First-principles data

Si-terminated bare CoSi2(111) surface (outermost trilayer Si-Co-Si), C atom (bonded to 2 H, C and Al; one of 2 alike) of intact adsorbed AlEt3, θ = 0.91 nm⁻² by r2SCAN on r2SCAN+rVV10 geometries (remark: at best metastable, as a reacted form is lower) → atoms-in-molecules (AIM) charge on C in the ground state -0.61 e, Bader charge of C with the core hole (hole charge included) -1.29 e, extra electrons in the adsorbate's Bader volumes with the core hole relative to the ground state (overestimate of charge transfer) 0.41
amorphous SiO2 surface at a coverage of 4.1 OH per nm², C atom (in a molecule with no bond to the surface; bonded to H and 2 C; one of 2 alike) of intact adsorbed pyrrole, θ = 0.69 nm⁻² by r2SCAN on r2SCAN+rVV10 geometries (remark: one small patch, and a learned potential made the glass; the surface is metastable, as it has a lower form) → atoms-in-molecules (AIM) charge on C in the ground state 0.05 e, Bader charge of C with the core hole (hole charge included) -1.23 e, extra electrons in the adsorbate's Bader volumes with the core hole relative to the ground state (overestimate of charge transfer) 0.07
amorphous HfO2 surface at a coverage of 6.7 OH per nm², C atom (bonded to 2 H and 2 C; one of 2 alike) of intact adsorbed BuNH2, θ = 0.84 nm⁻² by r2SCAN on r2SCAN+rVV10 geometries (remark: one small patch, and a learned potential made the glass) → atoms-in-molecules (AIM) charge on C in the ground state 0.07 e, Bader charge of C with the core hole (hole charge included) -1.07 e, extra electrons in the adsorbate's Bader volumes with the core hole relative to the ground state (overestimate of charge transfer) 0.09
(110) surface of molybdenum with a 2×1 superstructure of oxygen in threefold hollows at half-monolayer coverage, C atom (in C6H8Ru; bonded to H, 2 C and Ru; one of 4 alike) of reacted (benzene)(1,3-cyclohexadiene)ruthenium (split into C6H8Ru (on Mo and O) and C6H6 (with no bond to the surface)), θ = 0.89 nm⁻² by r2SCAN on r2SCAN+rVV10 geometries (remark: other products may be lower) → atoms-in-molecules (AIM) charge on C in the ground state -0.16 e, Bader charge of C with the core hole (hole charge included) -1.24 e, extra electrons in the adsorbate's Bader volumes with the core hole relative to the ground state (overestimate of charge transfer) 0.78, peak-to-peak variation of the initial-state carbon 1s shift among like atoms 0.26 eV
AlN [P63mc], C on N's site at the prismatic stacking fault on (11-20), with a shift of 1/2[1-101], charge -1 by DFT-r2SCAN → carbon Bader net charge at the nearest site to the fault plane -3.07 e, distance between carbon and its closest atom, for C on the site nearest the fault plane 1.859 angstrom, carbon Bader net charge away from the fault (bulk-like site) -3.09 e, C nearest-neighbour distance far from the fault plane 1.887 angstrom
gaseous 4-methylamino-3-penten-2-one (Hacnac), C atom (bonded to 3 H and N), free molecule by r2SCAN on r2SCAN+rVV10 geometries → atoms-in-molecules (AIM) charge on C in the ground state 0.38 e, Bader charge of C with the core hole (hole charge included) -0.73 e
0.25 ML O(hcp)/Ru(0001)-(2×2), C atom (in C7H9Ru; bonded to 3 C and Ru) of the adsorbed product of the step Ru(EtCp)2 → Ru(EtCp)* + EtCp*, θ = 0.99 nm⁻² by r2SCAN on r2SCAN+rVV10 geometries (remark: the product may have lower forms) → atoms-in-molecules (AIM) charge on C in the ground state -0.10 e, Bader charge of C with the core hole (hole charge included) -1.19 e, extra electrons in the adsorbate's Bader volumes with the core hole relative to the ground state (overestimate of charge transfer) 0.90
bare GaAs(110), C atom (in CH3; bonded to 3 H, and to Ga of the surface) of reacted GaMe3 (split into C2H6Ga (on As) and CH3 (on Ga)), coverage 0.74 per nm² by r2SCAN on r2SCAN+rVV10 geometries (remark: other products may be lower) → atoms-in-molecules (AIM) charge on C in the ground state -0.35 e, Bader charge of C with the core hole (hole charge included) -1.21 e, extra electrons in the adsorbate's Bader volumes with the core hole relative to the ground state (overestimate of charge transfer) 0.39
4H-silicon carbide, (C_{Si} + H_{i}) complex, 4H polytype, charge -1, on the Si site with 4 C at 1.88 to 1.89 Å, atom: C with 1 H at 1.11 Å and 3 C at 1.62 to 1.63 Å, part of the defect by DFT-r2SCAN → QTAIM atomic charge of C in the ground state -0.15 e
bare Si(100), with buckled dimers (p(2×2)), C atom (bonded to 2 O and C, and to Si of the surface) of intact adsorbed EtCOOH, coverage 0.85 per nm² by r2SCAN on r2SCAN+rVV10 geometries → atoms-in-molecules (AIM) charge on C in the ground state 0.54 e, Bader charge of C with the core hole (hole charge included) -0.25 e, extra electrons in the adsorbate's Bader volumes with the core hole relative to the ground state (overestimate of charge transfer) 0.47
bare Cu(111) surface, C atom (in C4H13AlN; bonded to 2 H, N and C) of reacted AlH3(NEtMe2) (split into C4H13AlN (on Cu) and H (on Cu)), θ = 1.14 nm⁻² by r2SCAN on r2SCAN+rVV10 geometries (remark: other products may be lower) → atoms-in-molecules (AIM) charge on C in the ground state 0.29 e
bare RuAl (110) substrate, C atom (in C2H6Al; bonded to 3 H and Al) of reacted AlHMe2 (split into C2H6Al (on Ru) and H (on Ru)), θ = 1.00 nm⁻² by r2SCAN on r2SCAN+rVV10 geometries (remark: other products may be lower) → atoms-in-molecules (AIM) charge on C in the ground state -0.70 e, Bader charge of C with the core hole (hole charge included) -1.35 e, extra electrons in the adsorbate's Bader volumes with the core hole relative to the ground state (overestimate of charge transfer) 0.61
gaseous 1-ethylcyclopentadiene (EtCpH), C atom (bonded to 2 H and 2 C; C-C 1.50 Å), free molecule by r2SCAN on r2SCAN+rVV10 geometries → atoms-in-molecules (AIM) charge on C in the ground state -0.02 e, Bader charge of C with the core hole (hole charge included) -1.15 e
bare Ir(111) surface, C atom (bonded to H and 2 C, and to 2 Ir of the surface) of intact adsorbed RuCp2, θ = 0.98 nm⁻² by r2SCAN on r2SCAN+rVV10 geometries (remark: partly dissociated, with a bond stretched by over 18%; at best metastable, as a reacted form is lower) → atoms-in-molecules (AIM) charge on C in the ground state -0.18 e, Bader charge of C with the core hole (hole charge included) -1.07 e, extra electrons in the adsorbate's Bader volumes with the core hole relative to the ground state (overestimate of charge transfer) 0.93
bare W(110) surface, C atom (bonded to 3 H and C; one of 2 alike) of intact adsorbed iPrOH, θ = 0.88 nm⁻² by r2SCAN on r2SCAN+rVV10 geometries (remark: the hole is probably overscreened in this small cell) → Bader charge of C with the core hole (hole charge included) -1.14 e, extra electrons in the adsorbate's Bader volumes with the core hole relative to the ground state (overestimate of charge transfer) 0.32
gaseous dimethylzinc (ZnMe2), C atom (bonded to 3 H and Zn; one of 2 alike), free molecule by r2SCAN on r2SCAN+rVV10 geometries → atoms-in-molecules (AIM) charge on C in the ground state -0.37 e, Bader charge of C with the core hole (hole charge included) -1.18 e
bare TiN(100), C atom (bonded to 2 H and 2 C; one of 2 alike) of intact adsorbed (benzene)(1,3-cyclohexadiene)ruthenium, coverage 0.86 per nm² by r2SCAN on r2SCAN+rVV10 geometries (remark: partly dissociated, with a bond stretched by over 18%; the hole is probably overscreened in this small cell; a charge-transfer final state, so the main line may lie higher) → Bader charge of C with the core hole (hole charge included) -1.04 e, extra electrons in the adsorbate's Bader volumes with the core hole relative to the ground state (overestimate of charge transfer) 0.76
beta-Si3N4 [P63/m], C on N's site next to P on Si's site, charge 0, on the N site with 3 Si at 1.73 to 1.74 Å, atom: C with 1 P at 1.66 Å and 2 Si at 1.77 to 1.78 Å, part of the defect by DFT-r2SCAN → QTAIM atomic charge of C in the ground state -2.60 e
bare amorphous InGaZnO4, C atom (in CH3Zn; bonded to 3 H and Zn) of reacted ZnMe2 (split into CH3Zn (on O) and CH3 (on In)), coverage 0.86 per nm² by r2SCAN on r2SCAN+rVV10 geometries (remark: one small patch, and a learned potential made the glass; other products may be lower) → atoms-in-molecules (AIM) charge on C in the ground state -0.24 e, Bader charge of C with the core hole (hole charge included) -1.18 e, extra electrons in the adsorbate's Bader volumes with the core hole relative to the ground state (overestimate of charge transfer) 0.18
hydroxylated α-Al2O3(0001) termination with 15.3 μ-OH/nm², C atom (in a molecule with no bond to the surface; bonded to H and 2 O) of intact adsorbed HCOOH, θ = 0.73 nm⁻² by r2SCAN on r2SCAN+rVV10 geometries → atoms-in-molecules (AIM) charge on C in the ground state 1.66 e
gaseous tricarbonyl(1,3-cyclohexadiene)ruthenium (Ru(chd)(CO)3), C atom (bonded to H, 2 C and Ru; C-C 1.43 to 1.51 Å, C-Ru 2.22 Å; one of 2 alike), free molecule by r2SCAN on r2SCAN+rVV10 geometries → atoms-in-molecules (AIM) charge on C in the ground state -0.10 e, Bader charge of C with the core hole (hole charge included) -1.14 e
excess carbon atom in a-WSi2, in one cell, at the highest saddle of the easiest endless path, with nearby atoms Si 1.84, W 1.97, W 2.18, W 2.45 Å away by DFT-r2SCAN (remark: a learned potential made the glass) → C Bader charge -1.56 e, rough estimate of the partial volume of carbon 8.1 Å³, maximum host-atom displacement (Si atom) 0.63 angstrom
bare NiAl (110) substrate, C atom (in C5CrO5; bonded to Cr, and to 2 Ni and 2 Al of the surface) of reacted Cr(CO)6 (split into C5CrO5 (on Al and Ni) and CO (on Ni)), θ = 1.08 nm⁻² by r2SCAN on r2SCAN+rVV10 geometries (remark: other products may be lower) → atoms-in-molecules (AIM) charge on C in the ground state -1.68 e, Bader charge of C with the core hole (hole charge included) -1.74 e, extra electrons in the adsorbate's Bader volumes with the core hole relative to the ground state (overestimate of charge transfer) 1.05
bare Rh(111) surface, C atom (bonded to 2 H and 2 C; one of 2 alike) of intact adsorbed Ru(EtCp)2, θ = 1.01 nm⁻² by r2SCAN on r2SCAN+rVV10 geometries (remark: partly dissociated, with a bond stretched by over 18%) → atoms-in-molecules (AIM) charge on C in the ground state 0.04 e, Bader charge of C with the core hole (hole charge included) -1.06 e, extra electrons in the adsorbate's Bader volumes with the core hole relative to the ground state (overestimate of charge transfer) 0.73, peak-to-peak variation of the initial-state carbon 1s shift among like atoms 0.17 eV